1. few-layer WSe2 (N = 6) with AbA BcB AbA CaC AbA BcB stacking, sites labeled bottom to top, uppercase for anions and lowercase for cations: HSE06 on r2SCAN+rVV10 geometries (remark: not checked against measurements) valence band maximum at the Γ point with respect to the top-surface vacuum level -5.268 eV, layer 1 contribution to the VBM (layers counted from the bottom) 7 %, layer 2 contribution to the VBM (layers counted from the bottom) 30 %, layer 3 contribution to the VBM (layers counted from the bottom) 32 %, layer 4 contribution to the VBM (layers counted from the bottom) 19 %, layer 5 contribution to the VBM (layers counted from the bottom) 10 %
2. CH3OH(ads) → CH2OH(ads) + H(ads) on MeCp-covered Ir(211) (1.6 MeCp/nm²), A = 1.82 nm²: rev-vdW-DF2 (remark: not checked against measurements) ΔE_rxn (species adsorbed separately) -0.67 eV
3. MgO, titanium–gallium defect pair (TiMg–GaMg), charge -1, spin 1, about C2v symmetry, nucleus: O with 5 Mg at 2.03 to 2.11 Å and 1 Ti at 2.20 Å, 2.2 Å from the atom with the most spin, mean of 2 alike: DFT-HSE06 isotropic hyperfine interaction with the oxygen-17 nucleus 0.65 MHz, ¹⁷O dipolar hyperfine coupling T (A∥ = a_iso + 2T) 1.87 MHz, ¹⁷O NQCC -0.44 MHz, quadrupolar asymmetry parameter η_Q 0.88, ∫(ρ↑ − ρ↓) dV over the atom's Voronoi cell 0.058 electrons, atomic p spin population ρ_p (PAW sphere) 0.017 electrons
4. stack of ZrO2 (monoclinic, (010) orientation) between TiN(001) electrodes with its oxygen content raised by 5.5 atoms/nm², Ti atom (bonded to 5 N at 1.98 to 2.47 Å, 1 O at 2.02 Å and 1 F at 2.05 Å; bonded to the added F; 0.3 Å outside the electrode's outer plane) at interstitial F (2.1 Å into the monoclinic ZrO2(010) from the electrode's outer plane) in a stack: PBEsol ΔSCF on r2SCAN geometries (remark: atoms' shifts narrowly missed their lab check; one small model of the interface; includes a wider rearrangement of the stack) ΔE_B(Ti 2p) relative to the same atom in the defect-free system 0.28 eV, ΔE_B^initial(Ti 2p) vs. the same atom without the defect 0.31 eV, final-state relaxation contribution to the Ti 2p BE shift vs. the same atom with no defect -0.03 eV
5. CH2NCCH adsorbed on Al/Cu-terminated θ-CuAl2(101): rev-vdW-DF2 ΔE_ZPE upon adsorption 0.06 eV, net Bader charge of the adsorbate -1.52 e, work-function difference between the surface with and without the adsorbate, one adsorbate per 1.41 nm² -0.41 eV, highest-frequency harmonic mode of the adsorbate 3057 cm⁻¹
6. hafnon (HfSiO4), vacancy–lanthanum defect pair (VO–LaHf), charge -2, spin 1/2, about Cs symmetry, nucleus: O with 1 Si at 1.70 Å and 2 Hf at 2.09 to 2.28 Å, 2.28 Å from the atom with the most spin: DD-PBE0 on HSE06 geometries isotropic hyperfine interaction with the oxygen-17 nucleus 14.9 MHz, ¹⁷O dipolar hyperfine coupling T (A∥ = a_iso + 2T) 0.81 MHz, ¹⁷O NQCC -2.46 MHz, ∫(ρ↑ − ρ↓) dV over the atom's Voronoi cell 0.006 electrons
7. Ta4N3 in I4/mmm, tetragonal, germanium-on-nitrogen substitution (GeN), vacancy-ordered rock-salt structure, lowest-energy inequivalent site: optB86b-vdW on r2SCAN geometries (remark: not checked against measurements) heat of solution of germanium (references: bulk Ge, N2) 6.19 eV
8. parallel bilayer of MoSi2N4 sliding from AbBcBbA BcCaCcB to AbBcBbA CaAbAaC stacking, out-of-plane pressure of 4 GPa, stacking labeled bottom to top, anions in uppercase: optB86b-vdW (remark: the same calculation in r2SCAN+rVV10 missed its lab check) shear DW width (FK model) 4.92 nm
9. aqueous reaction with reactants HF and SiF3(CF3) and products CHF3 and SiF4, undissociated solutes at 1 mol L⁻¹ in pure water, no explicit solvent molecules: LC-ωPBE-D3(BJ)/SMD//B3LYP-D4 (remark: checked against only a few measurements; the continuum hydrates HF too weakly) Gibbs free energy change for the reaction at 25 °C -177.4 kJ mol⁻¹
10. amorphous ternary oxide containing indium and gallium in a mole ratio of 1 to 2, O atom (bonded to 1 In and 2 Ga; 2.83 Å from the defect) at an O vacancy (charge +2; the missing O was bonded to 2 In and 2 Ga; nearest metals In at 2.0 Å, Ga at 2.3 Å, Ga at 2.4 Å, In at 2.5 Å and In at 3.5 Å): LAK on r2SCAN geometries (remark: such values missed their lab check; a learned potential made the glass) nuclear quadrupole coupling constant C_Q of ¹⁷O 4.86 MHz
11. bare 4H-SiC(11-20), recoil ejection of C from the surface, 17.77 eV C recoil perpendicular to and away from the surface, site 1.56 Å below the outermost atom, 4 C–Si surface bonds, cell area 1.07 nm², 0 K, one run: r2SCAN molecular dynamics local moment μ_C (within atomic spheres, t = 37.7 fs) 0.76 μ_B, local moment μ_C (within atomic spheres, t = 45.92 fs) 0.87 μ_B, local moment μ_C (within atomic spheres, t = 58.26 fs) 0.96 μ_B, local moment μ_C (within atomic spheres, t = 72.76 fs) 1.03 μ_B
12. Cr impurity at the Σ9 (114)[1-10] symmetric tilt grain boundary in body-centered cubic Mo, area per solute atom of 0.84 nm²: RPBE (remark: the same calculation in r2SCAN missed its lab check) E_seg,min (from a bulk Mo substitutional site, negative if bound) -0.65 eV